With r2SCAN, we obtain for the (310) surface plane of A15 Nb$_{3}$Ge an E$_{surf}$ of 2.2 J m⁻².
Calculations on ordered MgTe$_{0.5}$Se$_{0.5}$ (space group I$\bar{4}$2d) with r²SCAN+rVV10 yield a D$_{calc}$ of 3.59 g/cc, a formation energy ΔE$_{cp}$ relative to the most competing phases of 22 meV per atom and a cohesion energy of 3.44 eV atom⁻¹.